Calculations on GeAlSbSe (P3m1, no. 156) with B3PW91 yield a calculated lowest direct band-gap energy E_dir of 1.711 eV. Calculations on KAuO2 (C2/m) with GGA-PBEsol yield a longitudinal sound velocity v_l (polycrystalline) of 3.373 km/s, a transverse wave speed c_T in a polycrystalline solid of 1.646 km/s and a Debye temperature from elastic constants of 215.8 K. With HSE06, we obtain for GaAuSe2 (I-42d, no. 122) a calculated lowest direct band-gap energy E_dir of 0.252 eV. With r²SCAN, we obtain for Cu3S2 (R32, no. 155) a density of states within about 0.2 eV of the Fermi energy of 1.006 states/eV per atom.